amorphous InGaZnO4, O atom (bonded to 1 In, 1 Ga and 1 Zn; 2.87 Å from the defect) at an O vacancy (charge 0; the missing O was bonded to 2 In, 1 Ga and 1 Zn; nearest metals Ga at 1.4 Å, In at 2.0 Å, Zn at 2.5 Å, In at 2.7 Å and Zn at 3.2 Å) by LAK on r2SCAN geometries (remark: such values missed their lab check; a learned potential made the glass) → quadrupole coupling C_Q of ¹⁷O 4.69 MHz